Crystal & Method & Remark & Result \\
\hline
Si$_{39}$B$_{16}$C$_{45}$ glass (2.735 g/cc) & r2SCAN with HSE06's shift & a learned potential made the glass; this method failed a lab check: refractive index & refractive index at 633 nm 2.942 \\
(TiO$_{2}$)$_{0.77}$(HfO$_{2}$)$_{0.23}$ glass & r2SCAN with HSE06's shift & a learned potential made the glass & calculated Tauc bandgap E$_{g}$ 4.11 eV; refractive index at 633 nm 2.353 \\
40.5SnO$_{2}$·36.8ZnO·14.1Al$_{2}$O$_{3}$·8.6Ga$_{2}$O$_{3}$ glass & r2SCAN with HSE06's shift & a learned potential made the glass & refractive index at 633 nm 1.920 \\
(SnO$_{2}$)$_{0.83}$(In$_{2}$O$_{3}$)$_{0.117}$(Ga$_{2}$O$_{3}$)$_{0.053}$ glass & r2SCAN meta-GGA & a learned potential made the glass & ε$_{s}$ 15.5 \\